Computed values

r2SCAN run on Li2Cu2TeO6 (space group C2/m) finished: per-axis rms displacement of Li atoms from equilibrium at 0 K = 0.094 angstrom, per-axis rms displacement of Cu atoms from equilibrium at 0 K = 0.043 angstrom, per-axis rms displacement of Te atoms from equilibrium at 0 K = 0.029 angstrom, per-axis rms displacement of O atoms from equilibrium at 0 K = 0.055 angstrom
r2SCAN+U run on Ni2PdTiO6 (space group R3) finished: per-axis rms displacement of Ni atoms from equilibrium at 0 K = 0.038 angstrom, per-axis rms displacement of Pd atoms from equilibrium at 0 K = 0.028 angstrom, per-axis rms displacement of Ti atoms from equilibrium at 0 K = 0.039 angstrom, per-axis rms displacement of O atoms from equilibrium at 0 K = 0.052 angstrom
r2SCAN+U run on pyrophanite (MnTiO3) (space group R-3) finished: per-axis rms displacement of Mn atoms from equilibrium at 0 K = 0.043 angstrom, per-axis rms displacement of Ti atoms from equilibrium at 0 K = 0.039 angstrom, per-axis rms displacement of O atoms from equilibrium at 0 K = 0.055 angstrom
r2SCAN run on otavite (cadmium carbonate) (space group R-3c) finished: per-axis rms displacement of Cd atoms from equilibrium at 0 K = 0.039 angstrom, per-axis rms displacement of C atoms from equilibrium at 0 K = 0.052 angstrom, per-axis rms displacement of O atoms from equilibrium at 0 K = 0.062 angstrom
r2SCAN run on MgGaCrS4 (space group Imma) finished: per-axis rms displacement of Mg atoms from equilibrium at 0 K = 0.056 angstrom, per-axis rms displacement of Ga atoms from equilibrium at 0 K = 0.045 angstrom, per-axis rms displacement of Cr atoms from equilibrium at 0 K = 0.042 angstrom, per-axis rms displacement of S atoms from equilibrium at 0 K = 0.049 angstrom
r2SCAN run on Sr2Cu3O4Br2 (space group I4/mmm) finished: per-axis rms displacement of Sr atoms from equilibrium at 0 K = 0.042 angstrom, per-axis rms displacement of Cu atoms from equilibrium at 0 K = 0.042 angstrom, per-axis rms displacement of O atoms from equilibrium at 0 K = 0.061 angstrom, per-axis rms displacement of Br atoms from equilibrium at 0 K = 0.050 angstrom
r2SCAN run on LaIn(AsO4)2 (space group I-4) finished: per-axis rms displacement of La atoms from equilibrium at 0 K = 0.032 angstrom, per-axis rms displacement of In atoms from equilibrium at 0 K = 0.038 angstrom, per-axis rms displacement of As atoms from equilibrium at 0 K = 0.035 angstrom, per-axis rms displacement of O atoms from equilibrium at 0 K = 0.058 angstrom
r2SCAN+rVV10 run on ordered Mg0.5Cd0.5Te (space group R3m) finished: per-axis rms displacement of Mg atoms from equilibrium at 0 K = 0.064 angstrom, per-axis rms displacement of Cd atoms from equilibrium at 0 K = 0.049 angstrom, per-axis rms displacement of Te atoms from equilibrium at 0 K = 0.044 angstrom
r2SCAN run on BaGaPO (space group P3m1) finished: per-axis rms displacement of Ba atoms from equilibrium at 0 K = 0.042 angstrom, per-axis rms displacement of Ga atoms from equilibrium at 0 K = 0.043 angstrom, per-axis rms displacement of P atoms from equilibrium at 0 K = 0.051 angstrom, per-axis rms displacement of O atoms from equilibrium at 0 K = 0.062 angstrom
r2SCAN run on Zr3SnO8 (space group P-43m) finished: per-axis rms displacement of Zr atoms from equilibrium at 0 K = 0.033 angstrom, per-axis rms displacement of Sn atoms from equilibrium at 0 K = 0.032 angstrom, per-axis rms displacement of O atoms from equilibrium at 0 K = 0.055 angstrom
r2SCAN run on B2 PrCd finished: per-axis rms displacement of Pr atoms from equilibrium at 0 K = 0.042 angstrom, per-axis rms displacement of Cd atoms from equilibrium at 0 K = 0.049 angstrom
r2SCAN+rVV10 run on CuIn2AsTe2 (space group I-4m2) finished: per-axis rms displacement of Cu atoms from equilibrium at 0 K = 0.053 angstrom, per-axis rms displacement of In atoms from equilibrium at 0 K = 0.043 angstrom, per-axis rms displacement of As atoms from equilibrium at 0 K = 0.044 angstrom, per-axis rms displacement of Te atoms from equilibrium at 0 K = 0.039 angstrom
r2SCAN run on Sc2(SeO3)2(SeO4) (space group P21/c) finished: per-axis rms displacement of Sc atoms from equilibrium at 0 K = 0.043 angstrom, per-axis rms displacement of Se atoms from equilibrium at 0 K = 0.039 angstrom, per-axis rms displacement of O atoms from equilibrium at 0 K = 0.066 angstrom
r2SCAN run on tetragonal beta-bismuth oxide finished: per-axis rms displacement of Bi atoms from equilibrium at 0 K = 0.033 angstrom, per-axis rms displacement of O atoms from equilibrium at 0 K = 0.066 angstrom
r2SCAN run on elpasolite Cs2NaBiF6 finished: per-axis rms displacement of Cs atoms from equilibrium at 0 K = 0.047 angstrom, per-axis rms displacement of Na atoms from equilibrium at 0 K = 0.064 angstrom, per-axis rms displacement of Bi atoms from equilibrium at 0 K = 0.034 angstrom, per-axis rms displacement of F atoms from equilibrium at 0 K = 0.081 angstrom
r2SCAN run on Cu2ScO4 (space group C2/c) finished: per-axis rms displacement of Cu atoms from equilibrium at 0 K = 0.037 angstrom, per-axis rms displacement of Sc atoms from equilibrium at 0 K = 0.042 angstrom, per-axis rms displacement of O atoms from equilibrium at 0 K = 0.053 angstrom